- CrCaF6 (R-3, rhombohedral): DFT (HSE06) HSE06 starting-point band gap for G0W0 3.23 eV
- iron(II) oxide (P21/m, monoclinic), start: HSE06: DFT (HSE06) HSE06 starting-point band gap for G0W0 1.48 eV
- La2CoMnO6 (R-3), start: HSE06: DFT (HSE06) HSE06 starting-point band gap for G0W0 2.48 eV
- CrKSe2 (R-3m, rhombohedral), start: HSE06: DFT (HSE06) HSE06 starting-point band gap for G0W0 1.63 eV
- cubic perovskite potassium cobalt fluoride: DFT (HSE06) HSE06 starting-point band gap for G0W0 5.09 eV